{"formula": "Ga1 H1 Nb1 Ti2", "sg": "P4/mmm", "xc": "GGA-PBEsol", "magnetic moment per atom [μB per atom]": 0.00}
{"formula": "Na2Hf3O6(O2)", "sg": "P21/m", "case": "(100) surface", "xc": "r²SCAN", "surface energy γ [J/m^2]": 0.25}
{"formula": "O2 Zr1", "sg": "I4₁/amd", "case": "temperature: 300", "xc": "Boltzmann equation in PET-MAD, on a structure that the potential relaxed and DFT didn't", "average lattice thermal conductivity at room temperature from the Boltzmann transport equation with a machine-learned potential [W/m-K]": 9.38, "lattice thermal conductivity along the most conductive direction at room temperature from the Boltzmann transport equation with a machine-learned potential [W/m-K]": 11.08, "phonon thermal conductivity κph in the direction where it is lowest, from the Boltzmann equation with an ML potential at room temperature [W/m-K]": 5.97, "max/min LTC anisotropy at room temperature (MLIP-BTE)": 1.86, "average lattice thermal conductivity without isotope scattering at room temperature from the Boltzmann transport equation with a machine-learned interatomic potential [W/m-K]": 9.44, "phonon ⟨Γ/ω⟩ at room temperature (MLIP, BTE) [%]": 2.62, "measured": "O2 Zr1 (phase not stated): thermal conductivity 2.1 W/(m K) (ceramic, 298 K)"}
{"formula": "Ga1 Ge1 Li1 O4", "sg": "P4₁22", "xc": "r²SCAN", "formation energy [eV per atom]": -2.05}
{"formula": "Bi3S4", "sg": "R-3m", "xc": "r2SCAN, from the Fermi surface", "⟨ħω_p⟩ [eV]": 2.87}
{"formula": "B1 Br1 Cu2 Se3 Zn1", "sg": "Pmn2₁", "xc": "HSE", "atomic volume [A^3/atom]": 20.8}
{"formula": "MnScGaS4", "sg": "Pnma", "xc": "r²SCAN", "bulk modulus [GPa]": 64}
{"formula": "B1 O4 Pb1 V1", "sg": "Pnma", "case": "temperature: 300", "xc": "Boltzmann equation in PET-OMat, on a structure that the potential relaxed and DFT didn't", "average lattice thermal conductivity at room temperature from the Boltzmann transport equation with a machine-learned potential [W/m-K]": 3.37, "lattice thermal conductivity along the most conductive direction at room temperature from the Boltzmann transport equation with a machine-learned potential [W/m-K]": 3.78, "phonon thermal conductivity κph in the direction where it is lowest, from the Boltzmann equation with an ML potential at room temperature [W/m-K]": 2.75, "max/min LTC anisotropy at room temperature (MLIP-BTE)": 1.37, "average lattice thermal conductivity without isotope scattering at room temperature from the Boltzmann transport equation with a machine-learned interatomic potential [W/m-K]": 3.41, "phonon ⟨Γ/ω⟩ at room temperature (MLIP, BTE) [%]": 2.05}